With r2SCAN, we obtain for monoclinic Gd2MoO6 a bulk modulus of 119 GPa. With r2SCAN, we obtain for Ta22TlGa5SnC16 (space group R3m) a net magnetic moment of 0.00 μB per atom.